At the HSE06 level, Ag$_2$Zr (100) (I4/mmm, No. 139) (7.0-Å-thick slab) shows a N(E) within ~0.2 eV of E$_F$ of 0.520 states/eV per atom.
According to r²SCAN, the Ge$_{\mathrm{N}}$ defect in Lu$_2$C$_3$N$_6$ (R32, No. 155) (1 in every 18 substituted) has a substitution energy E$_{sub}$ of 4.42 eV.
At the HSE06 level, VIn$_2$O$_5$ (001) (Cmcm, No. 63) (10.3-Å-thick slab) shows an EA of 4.18 eV.
At the PBEsol level, Sc$_5$Y$_3$N$_8$ (P2/m, No. 10) shows a calculated occupied-unoccupied gap of 0.000 eV.
At the LDA level, AuPdSrSi$_2$ (100) (I-4m2, No. 119) (8.7-Å-thick slab) shows a N(E) within ~0.2 eV of E$_F$ of 0.585 states/eV per atom.
At the PBEsol+DMFT level, the (110) surface of MnCo2Al3 (P4/mmm) (8.0 Å film) shows a calculated VBM–CBM gap of 0.00 eV.
According to r²SCAN, CrMo$_2$VN$_4$ (11-20) (P3m1, No. 156) (6.9-Å-thick slab) has a calculated VBM–CBM gap of 0.00 eV.
At the PBEsol level, Ga$_2$PtMg$_6$ (10-10) (P-62m, No. 189) (20.1-Å-thick slab) shows a surface energy γ of 0.91 J/m².
According to r²SCAN+D3(BJ), Ag substituting for Nb (site 3 of 3) in 4H-NbSe2 (P-6m2) (1 in 12) has a cell parameter a of 3.477 angstrom, a lattice constant c of 25.20 angstrom, an average bond length at the dopant site (6 nearest neighbors) of 2.743 angstrom and a change in average atomic volume of 0.439 %.
According to PBEsol, Au$_2$Ca$_3$Sr$_4$ (010) (C2/m, No. 12) (4.1-Å-thick slab) (remark: doubtful) has a N(E) within ~0.2 eV of E$_F$ of 0.618 states/eV per atom.
According to PBEsol+DMFT, FeCo3Ni2 (C2/m) has a calculated VBM–CBM gap of 0.00 eV.
According to r²SCAN, MnIr2Al4 (R-3m) has a net magnetization of 0.48 μ_B/atom.
At the optB88-vdW level, the neutral B$_{\mathrm{i}}$ defect in Ta$_5$HfC$_5$ (C2/m, No. 12) (33-atom supercell) shows a N(E) within ~0.4 eV of E$_F$ of 0.301 states/eV per atom.
According to HSE06, In substituting for Mg (4-fold site) in Mg3BN3 (P4/mmm) (1 in 24) has a calculated largest eigenvalue gap in the neighborhood of the Fermi level of 1.045 eV and a calculated occupied-unoccupied gap of 0.000 eV.
At the LDA+U level, KMnO4(001) surface (Pnma) (film 3.7 angstroms in thickness) shows a calculated direct band gap of 2.484 eV.
At the r²SCAN level, a (100) film of MnPd2Ga (about 8 Å thick ({110} on the underlying tetragonal axes), with In for the outermost Ga) shows a N(E) within ~0.2 eV of E$_F$ of 0.455 states/eV per atom and a maximum atom-resolved spin moment of 4.432 μ_B.
At the HSE06 level, GaBN$_2$ (P-4m2, No. 115) shows a calculated VBM–CBM gap of 4.41 eV.
At the HISS level, Al$_3$InPAs$_3$ (11-20) (R3m, No. 160) (4.1-Å-thick slab) shows a calculated direct band gap of 3.069 eV.
At the PET-OMAD-S (machine-learned potential) level, SnBa$_2$Te$_3$ (001) (C2/c, No. 15) (4.5-Å-thick slab) shows a surface energy γ of 0.40 J/m².
At the HSE06 level, InAl$_2$Si$_3$C$_3$N$_3$ (P31m, No. 157) shows a directionally averaged hole effective mass (harmonic mean) of 0.691 m_0 and an energy relative to the composition-weighted average of AlSiCN and InSiCN in their P3m1 forms of -15.72 meV per atom.
At the vdW-DF3-opt1 level, Zn$_2$MgSe$_3$ (100) (I-4m2, No. 119) (6.1-Å-thick slab) shows an EA of 3.96 eV.
At the r²SCAN level, Bi$_4$In$_8$Se$_3$S (C222, No. 21) shows an average distance between S and its 6 nearest neighbours of 2.924 angstrom.
According to PBEsol, NiYP$_2$ (100) (I-4m2, No. 119) (9.4-Å-thick slab) has a surface energy γ of 1.76 J/m².
According to r²SCAN, ScKSe$_2$ (11-20) (P-3m1, No. 164) (13.7-Å-thick slab) has a VBM depth below vacuum of 4.62 eV.